{"formula": "methylated amorphous SiO2 (a model of SiOCH), with 2.8 Si-CH3 and 1.4 OH per nm²", "case": "tricarbonyl(trimethylenemethane)ruthenium adsorbed on a full inhibitor layer of methanesulfonic acid (bound by MeSO3H + OH* → CH3SO3* + H2O; 0.7 per nm²), 1.45 nm² cell", "xc": "transition-state theory on HSE06-D3(BJ)//r2SCAN+rVV10", "remark": "not checked against measurements; one patch of a glass that a learned potential made; the slab may have a lower form; with estimated vibrations", "log10 of the rate coefficient for molecular desorption in s⁻¹ at 150 °C": 12.1}
{"formula": "amorphous Si3N4 surface with 4.3 NH2 nm⁻² and 4.3 NH nm⁻²", "case": "tetrakis(dimethylamido)hafnium adsorbed on a full inhibitor layer of acetylacetone (enol) (bound by Hacac + NH2* → C5H7O2* + NH3; 3.4 per nm²), less one molecule per cell,, supercell area of 1.16 nm²", "xc": "transition-state theory on r2SCAN+rVV10", "remark": "not checked against measurements; one patch of a glass that a learned potential made; the slab has a lower form; with estimated vibrations", "log10 of the rate coefficient for molecular desorption in s⁻¹ at 150 °C": 11.4}
{"formula": "clean Ru(0001)", "case": "tetrakis(ethylmethylamido)hafnium adsorbed on a full inhibitor layer of bis(dimethylamino)dimethylsilane (bound by SiMe2(NMe2)2 → SiC6H17N2* + ½ H2; 1.9 per nm²), supercell area of 1.57 nm²", "xc": "transition-state theory on optB88-vdW//r2SCAN+rVV10", "remark": "not checked against measurements; with estimated vibrations", "log10 of the rate coefficient for molecular desorption in s⁻¹ at 150 °C": 9.2, "log10 of the rate coefficient for molecular desorption in s⁻¹ at 250 °C": 11.4, "log10 of the rate coefficient for molecular desorption in s⁻¹ at 350 °C": 12.8}
{"formula": "bare Cu(111)", "case": "tetrakis(tert-butoxo)hafnium adsorbed on a full inhibitor layer of acetylacetone (enol) (bound by Hacac → C5H7O2* + ½ H2; 2.7 per nm²), 1.48 nm² cell", "xc": "transition-state theory on optB88-vdW//r2SCAN+rVV10", "remark": "not checked against measurements; the inhibitors move aside, over an unknown barrier; with estimated vibrations", "log10 of the rate coefficient for molecular desorption in s⁻¹ at 150 °C": 9.3, "log10 of the rate coefficient for molecular desorption in s⁻¹ at 250 °C": 11.6, "log10 of the rate coefficient for molecular desorption in s⁻¹ at 350 °C": 13.0}
{"formula": "Si(100)-(2×1) with H-Si-Si-H surface dimers (one H per dimer atom)", "case": "B2H6 adsorbed, supercell area of 1.18 nm²", "xc": "transition-state theory on ωB97M-V//r2SCAN+rVV10", "remark": "not checked against measurements", "log10 of the rate coefficient for molecular desorption in s⁻¹ at 150 °C": 12.6, "log10 of the rate coefficient for molecular desorption in s⁻¹ at 250 °C": 12.9}
{"formula": "bare TiN(100) surface", "case": "tetrakis(dimethylamido)hafnium adsorbed on a full inhibitor layer of ethanol (bound by EtOH → C2H5O* + ½ H2; 6.7 per nm²), less one molecule per cell,, supercell area of 1.78 nm²", "xc": "transition-state theory on r2SCAN+rVV10", "remark": "not checked against measurements; with estimated vibrations", "log10 of the rate coefficient for molecular desorption in s⁻¹ at 150 °C": 11.7}
{"formula": "amorphous HfO2 film surface with an areal OH density of 6.7/nm²", "case": "MoO2Cl2 adsorbed on a full inhibitor layer of 3-hexyne (bound by hexyne + H* → C6H11*; 2.5 per nm²), supercell area of 1.19 nm²", "xc": "transition-state theory on optB88-vdW//r2SCAN+rVV10", "remark": "not checked against measurements; one patch of a glass that a learned potential made; with estimated vibrations", "log10 of the rate coefficient for molecular desorption in s⁻¹ at 250 °C": 12.9}